Simulation summary

Task: estimate the r2SCAN meta-GGA result for a V_Sc⁰ center in Ga5 Pt1 Sc3 (space group P-62m) (vs. pure elements, 27 atoms/cell).
Answer: defect formation energy 3.36 eV

Task: estimate the rev-vdW-DF2 result for Ge1 Hf2 Si7 Ti2 (space group C2).
Answer: density of electronic states g(E) within roughly 0.4 eV on either side of the Fermi level 0.339 states/eV per atom

Task: estimate the WC result for a neutral Te vacancy (next to 1 Bi, 3 In and 2 Sb) in In2BiSbTe4 (space group P2/m) (32-atom cell, from the pure elements) (remark: doubtful: it includes the strain energy of another functional's geometry).
Answer: defect formation energy 1.35 eV

Task: estimate the r2SCAN+rVV10 result for a Hᵢ⁰ center in Co1 Ru1 Si2 Y2 (space group P-4m2) (cell size N_atoms = 24).
Answer: density of electronic states g(E) within roughly 0.4 eV on either side of the Fermi level 0.487 states/eV per atom

Q: What does GGA-PBEsol give for the Ag2 Cd1 S3 Si1 Te1 (010) surface (space group Cm) (d_slab = 15.7 Å)?
A: The calculated energy band gap is 1.26 eV.

Task: estimate the r2SCAN meta-GGA result for Hf1 Nb1 O4 (space group P-42₁m).
Answer: unit-cell edge length a 4.822 Å and unit cell dimension c 6.315 Å

Task: estimate the sX-LDA result for the Li4 O5 U1 (110) surface (space group I4/m) (d_slab = 14.2 Å).
Answer: electron affinity χ 3.08 eV

Q: What does BEEF-vdW give for ordered BaMg₀.₅Cd₀.₅ (space group P4/mmm)?
A: The K0 is 18 GPa.

Q: What does rVV10 give for a V_Nb⁰ center in Nb2 S5 Se1 W1 (space group Cm) (cell size N_atoms = 36)?
A: The density of electronic states g(E) within roughly 0.4 eV on either side of the Fermi level is 0.608 states/eV per atom.

Q: What does r2SCAN meta-GGA give for a W_Cr center in Cr2 Mo1 (space group Fd-3m) (1 out of 16)?
A: The substitution energy E_sub is 0.29 eV.

Q: What does r2SCAN meta-GGA give for a V_Sb⁰ center (site 2 of 2) in Au4 In3 Sb2 Sn3 (space group Cm) (vs. pure elements, 36 atoms/cell) (remark: doubtful)?
A: The defect formation energy is -0.35 eV.

Task: estimate the r2SCAN meta-GGA result for Mn5Co6Si (space group Immm).
Answer: density of electronic states g(E) within roughly 0.4 eV on either side of the Fermi level 0.580 states/eV per atom, spin polarization near the Fermi level 71.60 % and maximum local spin moment 3.139 μ_B

Q: What does GGA-PBEsol give for the Ir1 Pt1 Si2 Zr2 (100) surface (space group Pmn2₁) (d_slab = 7.8 Å)?
A: The work function φ is 4.48 eV.

Task: estimate the WC result for the Ag1 Cs3 F4 (100) surface (space group Immm) (d_slab = 4.0 Å).
Answer: ionization energy 2.89 eV

Task: estimate the GGA-PBEsol result for In1 N4 Sc2 Y1 (space group Imma) (remark: doubtful).
Answer: static relative permittivity 52.6

Q: What does PET-OMat-S (machine-learned potential) give for ordered Ir₃Sn₀.₇₅Ge₀.₂₅ (space group P-42m)?
A: The formation energy from the elements is 0.05 eV per atom.